crystal, symmetry, system, method, remark, result
the reaction SiC* → C* + Si* on Si-terminated PtSi(011) (axes b < a < c), -, -, harmonic transition-state theory on RPBE//rev-vdW-DF2, -, "log₁₀ of the forward rate constant k_f (s⁻¹) at 200 °C 1.8; log₁₀ of the forward rate constant k_f (s⁻¹) at 300 °C 3.9; log₁₀ of the forward rate constant k_f (s⁻¹) at 400 °C 5.3; log10(k_rev/s⁻¹) at 300 °C, per site at unit coverages 8.9"
"SiOCH, modeled as methylated amorphous SiO2 with 2.8 Si-CH3 and 1.4 OH per nm²", -, "Co(CO)3(NO) adsorbed, lateral cell area: 1.45 nm²", r2SCAN+rVV10, one patch of a glass that a learned potential made; the slab may have a lower form, "dipole moment change per cell upon adsorption (positive end outward = positive) -0.05 e Å; ZPE correction to E_ads 0.02 eV; harmonic-limit adsorption entropy at 250 °C, 1 bar -170 J/(mol K)"
adsorbed NiI2 on Ni(111), -, -, detailed balance with unit sticking on RPBE//rev-vdW-DF2, the same calculation in rev-vdW-DF2 missed its lab check on binding energies, log10 of the desorption rate constant in s⁻¹ at 200 °C -8.6; log10 of the desorption rate constant in s⁻¹ at 300 °C -4.1; log10 of the desorption rate constant in s⁻¹ at 400 °C -1.0
zinc blende AlN with Mg on 4.17% of the cation sites and Ta on 2.08% of the cation sites, -, "stress-free, one quasi-random Al45Mg2TaN48 cell", LDA, not checked against measurements, relative energy (wurtzite phase = 0) 59.2 meV per formula unit
In-Zn-O in the amorphous phase (In:Zn at. ratio 1:2), -, "Zn atom (neighbours O at 1.88, 2.00 and 2.01 Å; H at 1.65 Å; nearest metal Zn at 2.70 Å; 1.65 Å from the defect) at interstitial H (charge -1; as H on metal; nearest metals Zn at 1.6 Å, In at 1.9 Å, Zn at 2.7 Å, Zn at 2.8 Å and Zn at 2.8 Å)", r2SCAN, such values missed their lab check; a learned potential made the glass; the structure isn't a minimum in HSE06; usually not the lowest form at this charge, QCC C_Q for Zn-67 -19.8 MHz; asymmetry parameter η of the electric field gradient tensor 0.50
bare amorphous InGaZnO4, -, "Mo atom (bonded to 6 F, and to O of the surface) of intact adsorbed MoF6, coverage 0.86 per nm²", HSE06 ΔSCF on r2SCAN+rVV10 geometries, "its lab check passed, but had no case like this; one small patch, and a learned potential made the glass; partly dissociated, with a bond stretched by over 18%; its calibration, in a metal, may not carry over; a bond of the surface opens; less sure, as electrons probably drifted into a level that the hole pulls down; functionals disagree widely; less sure for a transition metal in a compound", binding energy E_b of the molybdenum 3d5/2 level with respect to the vacuum level of the surface without adsorbates (calibrated to one measured line) 241.58 eV
C1 (CaF2-type) NiSi2 with Ni substituted on Si sites at the Σ11 (113)[1-10] symmetric tilt grain boundary, -, "energetically preferred site, antisite coverage of one per 0.72 nm²", r2SCAN, -, d_min(Ni-Si) at the antisite atom 2.25 Å; nearest-neighbour Ni-Ni distance of the antisite atom 2.56 Å; Ni-antisite Bader charge -0.04 e; Voronoi volume of the Ni antisite 14.4 Å^3
gas-phase dissociative electron attachment e⁻ + SiMe2(NMe2)2 → SiMe2(NMe2)⁻ + NMe2, -, -, B2GP-PLYP-D3(BJ)//ωB97X-D3(BJ), not checked against measurements, thermochemical reaction threshold ΔE(0 K) 3.34 eV
cubic indium oxide, -, "Cu on the In site, 6-fold O-coordinated In site, mean distance 2.18 Å, total magnetic moment 3 μB for q = +1 and 2 μB for q = 0", DD-r2SCAN, the spin is unsure; from an extrapolated curve; such values missed their lab check, Franck–Condon relaxation energy in charge state +1 after a vertical transition from charge state 0 0.91 eV; Huang–Rhys factor S for relaxation in charge state +1 from the geometry of charge state 0 30
the gas-phase protolysis MoOF4 + N2H4 → MoO(NH2NH)F3 + HF, -, -, PBE0-D3(BJ)//ωB97X-D3(BJ), the same calculation in ωB97M-V missed its lab check on activation energies, activation enthalpy at 298 K relative to the separated reactants on the singlet surface -12.8 kJ/mol
pristine W(110), -, "C atom (in C5H16NSi2; bonded to 3 H and Si; one of 5 alike) of reacted SiMe3(NHSiMe3) (split into C5H16NSi2 (on W) and CH3 (on W)), at a coverage of 0.88/nm²", r2SCAN ΔSCF on r2SCAN+rVV10 geometries, not checked against measurements; other products may be lower, "core-level C 1s binding-energy shift (relative to C bonded to 3 H and Si in gaseous SiMe3(NHSiMe3), after adding the adsorbate-free surface's work function) -0.81 eV; initial-state part of the C 1s shift (relative to C bonded to 3 H and Si in gaseous SiMe3(NHSiMe3), after adding the adsorbate-free surface's work function) 1.55 eV; final-state (screening) part of the C 1s shift (relative to C bonded to 3 H and Si in gaseous SiMe3(NHSiMe3), after adding the adsorbate-free surface's work function) -2.36 eV"
baddeleyite-type hafnium oxide, -, "Cu interstitial, M_tot = 1 μ_B at q = +2, M_tot = 0 μ_B at q = +1", DD-r2SCAN, "one vibration describes it poorly; other motions may carry the capture; the host also self-traps holes; such barriers missed their lab check, and real ones can be far lower", "Marcus hole-capture barrier, q = +1 0.24 eV"
gaseous ZrHCl2⁺, -, cation of: dichlorohydridozirconium, ωB97M-V//ωB97X-D3(BJ), -, spin multiplicity of the lowest electronic state 1
the gas-phase ion-pair formation e⁻ + BeBr → Be⁺ + Br⁻ + e⁻, -, -, r2SCAN-D4//ωB97X-D3(BJ), not checked against measurements, thermochemical reaction threshold ΔE(0 K) 9.08 eV
wurtzite beryllium oxide, -, "C on the Be site, charge state -4, off-site C (interstitial–vacancy-like), free-carrier scattering neglected, defect concentration 1×10²⁰ cm⁻³, directionally averaged", HSE06 (partly with r2SCAN force constants) + T-matrix and Boltzmann transport, the same calculation in r2SCAN missed its lab check on dopants that give free carriers, lattice thermal conductivity κ_L at 300 K in the mass-only approximation for defect scattering 371 W m⁻¹ K⁻¹
Al5Mo, R-3c, Mo excess of 0.2 at.%, PBEsol + transition-state theory with r2SCAN vibrations, the same calculation in r2SCAN missed its lab check on diffusion in compounds; a lower path may exist, "diffusion activation energy Q of Al in the c direction at 300 °C (net atomic transport, not tracer) 1.17 eV; log10 D_Al (cm²/s) at 100 °C, ∥ c, net transport, not tracer -18.3; log10 D_Al (cm²/s) at 300 °C, ∥ c, net transport, not tracer -12.8; log10 D_Al (cm²/s) at 400 °C, ∥ c, net transport, not tracer -11.2"